Ru (0001), bare, reaction HfCl4 → HfCl3* + Cl* at a full inhibitor layer of butylamine (bound by BuNH2 → C4H10N* + ½ H2; 2.5 per nm²), less one molecule per cell,, A = 1.57 nm² per cell / r2SCAN+rVV10 / transition-state Bader charge of the reacting Ru atom: 0.06 e / transition-state Bader charge of the reacting Hf atom: 2.03 e / transition-state Bader charge of the reacting Cl atom: -0.59 e